r²SCAN+rVV10 gives a slab model of the tetragonal Hf0.5Zr0.5O2 (101) surface (P42/nmc, free-standing, 2 cation layers) (indexed on a 3.6 × 3.6 × 5.2 Å cell, Hf and Zr in alternate planes, in-plane lattice relaxed, with areas as cut, bare) (remark: not checked against measurements; the film left that phase as it relaxed, and what it became depends on the search) a mean cation–anion bond length in cation layer 1 (numbered from the surface, average of the two faces) of 2.148 Å.
r²SCAN+rVV10//rev-vdW-DF2 predicts that BOC(CH3)(CHC(CH3)(O)) adsorbed on the Ru (0001) facet (remark: the same calculation in rev-vdW-DF2 missed its lab check; some starts fell apart, so it may be short-lived) has a formation energy with BH3(g), H2O(g), CH4(g) and H2(g) as reference species of 2.27 eV.
r²SCAN-D4//ωB97X-D3(BJ) predicts that the gas-phase dissociative ionization e⁻ + Nb(NtBu)F → NbF + NtBu⁺ (rearranged) + 2 e⁻ (remark: not checked against measurements) has a 0 K thermochemical limit for the reaction of 11.14 eV.
DD-r²SCAN predicts that the boron-vacancy pair (B(Al)–V(Al)) in wurtzite AlN (space group P6_3mc, hexagonal) (in its lowest form at each charge) (remark: not checked against measurements) has a relaxation volume (charge state -2, electron reservoir at the VBM) of -4.4 Å^3, a relaxation volume in charge state -2 with the Fermi level at the conduction band minimum of -18.5 Å^3, a sensitivity of the defect formation energy to biaxial tensile strain in the (001) plane, charge state -2, electron chemical potential at the VBM of -167 meV/%, a strain derivative of the defect formation energy for uniaxial stress along [100] (tensile strain positive), charge state -2, EF at the VBM, minimum over defect orientations of -89 meV/% and a strain coefficient of the formation energy (tension positive) for uniaxial loading along [100] with free lateral relaxation, most positive over orientations, charge -2, Fermi level at EV of -38 meV/%.